Compound & Space group & Case & Functional & Remark & Result \\
\hline
InGa2Al3Sb6 & P3m1 & under biaxial strain of +2% in the (11-20) plane, other dimensions fixed & HSE06 & - & calculated smallest valence-to-conduction band gap at the same k-point 0.508 eV; elastic strain energy 9.368 meV atom⁻¹; avg. in-plane stress (+ = tension) 2.385 GPa \\
Bi2ScAlO6 & R3 & +0.75% biaxial strain in the (0001) plane & r2SCAN+D3(BJ) & - & cell volume per atom 12.4 A^3/atom \\
NaAg2PoF & P4/mmm & - & LAK & doubtful: it includes the strain energy of another functional's geometry & energy relative to the composition-weighted average of Na3PoF and Ag3PoF in their Pm-3m forms -37.97 meV atom⁻¹ \\
cubic Laves phase TiCo2 & - & - & WC & - & lowest optical phonon frequency at Γ (imaginary shown as negative) -56.30 cm⁻¹ \\